Computed values

TiTaSe4 (P-3m1, no. 164) | PBE+D3(BJ) | DOS near EF (about ±0.4 eV) 0.563 states/eV per atom
ordered PbS0.5Se0.5 (R-3m, no. 166), biaxial ε∥ = +0.5%, (0001) plane | PET-MAD-S 1.6 (machine-learned potential) | V/N 28 Å³ per atom
Na2Li2TeSe3 (P3m1) | hybrid DFT (HSE06) | calculated minimum direct energy gap 0.898 eV
Lu (Fm-3m) | PET-MAD-S 1.6 (machine-learned potential) | arithmetic mean of the Voigt and Reuss shear moduli 13.72 GPa | Young's modulus (Voigt–Reuss–Hill average) 37.25 GPa | elastic stiffness coefficient c11 50.84 GPa | elastic stiffness coefficient c12 40.11 GPa | elastic stiffness coefficient c44 25.20 GPa; vs expt.: Lu (hcp, P63/mmc): shear modulus 27.2 GPa, Young's modulus 68.6 GPa (298 K)
ordered W0.5Mo0.5 (R3, no. 146), biaxial ε∥ = -3.6%, (10-10) plane | DFT (PBEsol) | DOS near EF (about ±0.2 eV) 0.541 states/eV per atom | strain energy Es 58.18 meV/atom | mean in-plane normal stress in the tension-positive convention -16.43 GPa
Sn3FeLuGe (Cmmm, no. 65) | DFT (PBE) | highest spin magnetic moment among all atomic sites 1.830 μ_B
Ni2Pt2GeSi3 (Pm, no. 6), uniaxial ε_[001] = +3.6%, ε⊥ = 0 | DFT (PBE) | DOS near EF (about ±0.2 eV) 0.307 states/eV per atom | strain energy Es 12.70 meV/atom | uniaxial stress (tension positive) 7.675 GPa
InAuO2 (P3m1, no. 156) | MACE-MPA-0 (machine-learned potential) | lowest zone-center optical phonon frequency (negative if imaginary) 37.30 1/cm
WRuN2 (P4/mmm, no. 123) | MACE-MPA-0 (machine-learned potential) (remark: without LO-TO splitting) | highest optical phonon frequency at Γ 258 1/cm
Fe2Ba2OS2F2 (I4/mmm, no. 139) | RPBE (remark: doubtful: it includes the strain energy of another functional's geometry) | formation energy from the elements -2.1 eV/atom
ordered Ge0.5Si0.5O2 (C2221, no. 20), uniaxial strain ε = +2% along [001] | PET-OMat-S (machine-learned potential) | strain energy Es 0.751 meV/atom | uniaxial stress (tension positive) 0.820 GPa
CuBa2TeO6 (I4/m, no. 87), in the Sr2CuTeO6 lattice | hybrid DFT (HSE06) | magnetic moment 0.1 Bohr magnetons per atom
alpha-ZrSi (Pnma), +1.12% shear strain between [010] and [100] | DFT-LDA | DOS near EF (about ±0.2 eV) 0.262 states/eV per atom
Sn2Cd3MgO6 (P3m1, no. 156) | SevenNet-l3i5 (machine-learned potential) | formation energy from the elements -1.2 eV/atom
Ni2PdPtGe4 (Pm, no. 6) | MACE-MPA-0 (machine-learned potential) | lowest zone-center optical phonon frequency (negative if imaginary) 66.40 1/cm
SnSrTi2O6 (Fm-3m) | DFT (PBEsol) | VRH Poisson's ratio 0.266 | longitudinal wave velocity of the polycrystalline aggregate 7.655 km s⁻¹ | isotropic aggregate VS 4.322 km s⁻¹ | Debye temperature derived from elastic moduli 627.7 K